Q: What does ωB97X-D3(BJ) give for gaseous ZrF4(CO) (name: carbonyltetrafluorozirconium)?
A: The maximum F-Zr-F angle is 115 degrees.

Q: What does ωB97M-V/SMD//B3LYP-D4 give for the aqueous reaction HF + Si(OH)3(OSiF2(OSi(OH)3)) → Si(OH)4 + Si(OH)3(OSiF3) (pure water as a continuum only, non-dissociated solutes at 1 mol/L) (remark: checked against only a few measurements; the continuum hydrates HF too weakly)?
A: The reaction free energy at 25 °C is -17.3 kJ/mol and the electronic reaction energy is 5.7 kJ/mol.